{"formula": "Cu2NiSn", "sg": "P4/mmm", "case": "-4.5% uniaxial strain along [110], other dimensions held", "xc": "rev-vdW-DF2", "DOS near EF (about ±0.2 eV) [states/eV per atom]": 0.408, "Fermi velocity averaged over the Fermi surface [10⁵ m/s]": 7.451}